Computed values

Compound  Case  Functional  Remark  Result
amorphous HfF4  ligand transfer F* + Sn(acac)2 → acac* + SnF(acac), which hands acac to a top Hf atom (originally bonded to 6 F), 1.39 nm² cell  r2SCAN+rVV10  one site of one small amorphous model  ΔZPE of reaction (separated reactants → separated products) 0.00 eV
bare Mo(110)  reaction CoCp2 → Co(C5H5)* + C5H5* (dissociative adsorption), 1.12 nm² cell  r2SCAN+rVV10  -  change in the product's energy relative to the separated reactants on including ZPE -0.07 eV
pristine amorphous InGaZnO4  etch step (*Br)(*OH)GaBr2 → the surface without it + GaBr3(g) (GaBr3 leaving; once the site has reacted with 3 HBr), at the Ga that starts bonded to O at 1.93, Br at 2.28, Br at 2.28 and Br at 2.39 Å, whose 1.93 Å bond breaks, 1.16 nm² cell  r2SCAN+rVV10  one patch of a glass that a learned potential made  zero-point correction to the reaction energy to the separated products -0.05 eV
InN (10-10) surface, otherwise clean  reaction In(CH3)2* → InCH3* + CH3* (decomposition of an adsorbed fragment; the group's CH3 moves to a surface In atom that is three or more bonds from its site, and its In atom bonds to a surface N atom that is two bonds from its site) at two bonded surface atoms (In-H and N-In(CH3)2), 1.61 nm² cell  r2SCAN+rVV10  the initial surface has a lower form; the surface rearranged as it relaxed  zero-point vibrational contribution to the energy of reaction -0.01 eV
non-crystalline HfSiO4  reaction Si-O + HBr → Si-Br + H-O of one molecule with one Si-O bond, at one 1.6 Å bond picked for a low transition state and for a low product, with the attacked Si bonded to 4 O, and the leaving O to 2 Si at an angle of 130° to the bond  r2SCAN+rVV10  a learned potential made the glass; the attacked bond doesn't fully break  change in zero-point energy on reaction (from the free molecule and the empty glass) 0.16 eV
a-Si2N2O slab carrying 1.7 NH2, 3.4 OH and 3.4 NH per nm² of surface  etch step (*O)Si(OH)3 + H2O(g) → *OH + Si(OH)4(g) (H2O breaking the last Si-O back bond, with a neighbouring group of the surface as the proton's relay; once the site has reacted with 2 H2O), at the Si that starts bonded to O at 1.62, O at 1.62, O at 1.63 and O at 1.63 Å, whose 1.62 Å bond breaks, 1.18 nm² cell  r2SCAN+rVV10  its edge-sharing tetrahedra may be unusually reactive; one patch of a glass that a learned potential made; one site of one small amorphous model; the surface is metastable, as it has a lower form  ΔZPE of reaction (isolated reactants to isolated products) -0.01 eV
Si0.5Ge0.5(100)-(2×1), with one H on each dimer atom  etch step (*GeH)(*Si)2SiH + H(g) → (*GeH)(*Si)SiH2 + *Si• (H• breaking the Si-Si back bond), at a site with one Si that starts bonded to H at 1.49, Si at 2.35, Si at 2.36 and Ge at 2.46 Å, whose 2.36 Å bond breaks, 1.22 nm² cell  r2SCAN+rVV10  one random arrangement of the alloy  zero-point term in the energy of reaction, referenced to the separated reactants 0.19 eV
non-crystalline AlOF  ligand transfer F* + Ga(CH3)3 → CH3* + GaF(CH3)2, which hands CH3 to a top Al atom (originally bonded to 4 F and 2 O), 1.39 nm² cell  r2SCAN+rVV10  one site of one small amorphous model; the ligand ends on another atom; the starting site has a lower form  ΔZPE of reaction (separated reactants → separated products) 0.00 eV
β-Si3N4(0001) surface with 6.0 NH2/nm² and 6.0 NH/nm²  reaction Ta-N-H* + TiCl4 → Ta-N-TiCl3* + HCl (next cycle's ligand exchange; following N-H* + TaCl5 → N-TaCl4* + HCl and then N-TaCl4* + NH3 → N-TaCl3(NH2)* + HCl and then N-TaCl3(NH2)* + NH3 → N-TaCl2(NH2)2* + HCl and then N-TaCl2(NH2)2* + NH3 → N-TaCl(NH2)3* + HCl and then N-TaCl(NH2)3* + NH3 → N-Ta(NH2)4* + HCl; the grafted Ta is bonded to one NH of the surface), 1.50 nm² cell  r2SCAN+rVV10  -  ΔZPE (separated reactants → separated products) -0.09 eV
non-crystalline GeSe  reaction Ge-Ge + CH3OH → Ge-OCH3 + H-Ge of one molecule with one Ge-Ge bond, at one 2.47 Å bond picked as typical, with the attacked Ge bonded to 2 Se and 2 Ge, and the leaving Ge to 2 Se and 2 Ge at angles of 91°, 102° and 151° to the bond  r2SCAN+rVV10  a learned potential made the glass; other bonds change too  change in zero-point energy on reaction (from the free molecule and the empty glass) -0.04 eV
AlN(0001) with 3/4 ML F, relative to top-layer Al  etch step *AlF2 + *N + HF(g) + HF(g) → *AlF2-F + *N-H + HF(g), where F is shared with Al (HF splitting its H-F bond over AlF2 and N, with a second HF as the proton's relay), 1.00 nm² cell  r2SCAN+rVV10  other bonds change too; the polar slab has an unscreened field  ΔZPE of reaction (isolated reactants to isolated products) 0.14 eV
CoO(100) at zero adsorbate coverage  ligand transfer O* + SF4 → O-SF3* + F*, which hands F to a top Co atom (originally bonded to 5 O), 1.42 nm² cell  r2SCAN+rVV10  includes a rearrangement of the surface  zero-point correction to ΔEr, infinitely separated reactants to product 0.01 eV
non-crystalline Sc2O3  reaction Sc-O + HF → Sc-F + H-O of one molecule with one Sc-O bond, at one 2.18 Å bond picked for a low transition state, with the attacked Sc bonded to 7 O, and the leaving O to 4 Sc at angles of 98°, 104° and 143° to the bond  r2SCAN+rVV10  a learned potential made the glass; other bonds change too; the molecule falls apart with no barrier; the attacked bond doesn't fully break  change in zero-point energy on reaction (from the free molecule and the empty glass) 0.09 eV
non-crystalline SrTiO3  reaction Ti-O + HCl → Ti-Cl + H-O of one molecule with one Ti-O bond, at one 1.8 Å bond picked as typical, with the attacked Ti bonded to 4 O, and the leaving O to 1 Ti and 3 Sr at angles of 109°, 114° and 124° to the bond  r2SCAN+rVV10  a learned potential made the glass; other bonds change too; the molecule falls apart with no barrier; the attacked bond doesn't fully break; includes a lasting rearrangement of the glass  change in zero-point energy on reaction (from the free molecule and the empty glass) 0.16 eV